Simulation summary

Cd substituting for Ag in TiAg2 (space group P6/mmm) (1 in 18) was studied in GGA-PBEsol, where its mean density of states in a window of roughly ±0.4 eV centred on E_F equals 0.754 states/eV per atom.
Within r²SCAN, a neutral Zn-site vacancy (site 1 of 3) in orthorhombic Cu3Pt2Zn3 (space group #47) (32-atom cell) is found to have a mean density of states in a window of roughly ±0.4 eV centred on E_F of 0.261 states/eV per atom.
Within GGA-PBEsol, substitutional Cd on the Pd site in B2 AlPd (1 in 16) is found to have a mean density of states in a window of roughly ±0.4 eV centred on E_F of 0.318 states/eV per atom.
Substitutional Ir on the Al site in NiAs-type aluminum phosphide (space group #194) (1 in 24) was studied in SOGGA, where its mean density of states in a window of roughly ±0.4 eV centred on E_F equals 0.176 states/eV per atom.
A15 niobium-germanium was studied in OFR2, where its mean density of states in a window of roughly ±0.4 eV centred on E_F equals 1.103 states/eV per atom.
Within HISS, substitutional Cd on the Ga site in hexagonal GaPtSr (space group #194) (1 in 8) is found to have a mean density of states in a window of roughly ±0.4 eV centred on E_F of 0.452 states/eV per atom.
rhombohedral EuRbS2 (space group #166) was studied in HSE, where its mean density of states in a window of roughly ±0.4 eV centred on E_F equals 0.022 states/eV per atom, its spin polarization near the Fermi level equals 98.84 % and its largest on-site spin moment equals 6.145 Bohr magnetons.
Si substituting for Ga in Ta4GaC3 (space group P63/mmc) (16.7% Si) was studied in HSEsol, where its mean density of states in a window of roughly ±0.4 eV centred on E_F equals 0.266 states/eV per atom.
Within r²SCAN, a neutral Fe-site vacancy in trigonal Ba3Fe2O9Ru (space group #164) (30-atom cell) is found to have a mean density of states in a window of roughly ±0.4 eV centred on E_F of 0.282 states/eV per atom, a spin polarization near the Fermi level of 80.81 %, a net spin magnetic moment per cell of 16 Bohr magnetons and a largest on-site spin moment of 3.732 Bohr magnetons.
Within BEEF-vdW, substitutional C on the S site in 2H-niobium disulfide (1 in 16) is found to have a mean density of states in a window of roughly ±0.4 eV centred on E_F of 0.554 states/eV per atom.
Within GGA-PBEsol, Mg4Hf4Cu3AgIn4 (space group P-43m) (remark: doubtful) is found to have a mean density of states in a window of roughly ±0.4 eV centred on E_F of 0.429 states/eV per atom.
Within r²SCAN+D3(BJ), substitutional Bi on the Se site (site 1 of 4) in hexagonal VSe2 (vanadium diselenide) (space group #187) (1 in 24) is found to have a mean density of states in a window of roughly ±0.4 eV centred on E_F of 0.369 states/eV per atom, a spin polarization near the Fermi level of 25.91 %, a net spin magnetic moment per cell of 13.01 Bohr magnetons and a largest on-site spin moment of 1.272 Bohr magnetons.
Within OFR2, FeB-type MnB (space group Pnma) is found to have a mean density of states in a window of roughly ±0.4 eV centred on E_F of 0.462 states/eV per atom, a spin polarization near the Fermi level of 27.30 % and a largest on-site spin moment of 1.995 Bohr magnetons.
Within GGA-PBEsol, Fe5SbAs3 (space group Imm2) is found to have a mean density of states in a window of roughly ±0.4 eV centred on E_F of 0.904 states/eV per atom, a spin polarization near the Fermi level of -27.05 %, a largest on-site spin moment of 1.922 Bohr magnetons and an energy of mixing ΔE_mix (reference states: Fe5Sb4 and Fe5As4, both in space group Imm2) of 39.40 meV atom⁻¹.
Within OFR2, cubic InRhRuTi (space group #216) is found to have a mean density of states in a window of roughly ±0.4 eV centred on E_F of 0.262 states/eV per atom.
Within rMS-RPBEl, C54 titanium disilicide is found to have a mean density of states in a window of roughly ±0.4 eV centred on E_F of 0.356 states/eV per atom.